Computed values

r²SCAN run on interstitial Nb in amorphous Zr41Si11N48, initially placed in the largest voids and relaxed, averaged over sites (remark: a learned potential made the glass) finished: net Bader charge on Nb at the saddle point of the lowest-barrier jump = 1.45 e, volume enclosed by the zero-flux surfaces around Nb at the lowest-barrier hop's saddle point = 15.2 Å^3, magnetic moment of Nb at the saddle point of the lowest-barrier hop = 0.1 μ_B, closest-atom distance from Nb at the transition state of the lowest-barrier diffusion hop = 2.04 Å
r²SCAN run on monoclinic ZrO2, scandium replacing zirconium next to niobium replacing zirconium (Sc_{Zr}–Nb_{Zr}), charge 0, atom: Nb with 7 O at 1.88 to 2.31 Å, part of the defect finished: ground-state Bader charge of Nb = 2.81 e
r²SCAN run on TiTaN2 (I41/amd), single additional Nb atom, ordered alloy, occupying one Ti site after displacing its Ti atom finished: partial charge on niobium from Bader analysis = 1.51 e, μ(Nb) = 0 μ_B, defect relaxation volume = 24.9 Å^3, closest Nb-N contact = 2.19 Å, closest Nb-Ta contact = 2.79 Å
r²SCAN+rVV10 run on single Nb atom on free-standing monolayer 1H-MoSe2 with a V_MoSe3 vacancy complex (one Mo and three neighbouring Se, cut from the upper face), relaxed adsorption configuration, approached from below finished: Bader partial charge of niobium = 1.17 e, Nb magnetic moment (Hirshfeld) = 0.05 μ_B, net magnetic moment (spin) = 1 μ_B, shortest niobium–selenium distance = 2.49 Å, shortest niobium–molybdenum distance = 3.03 Å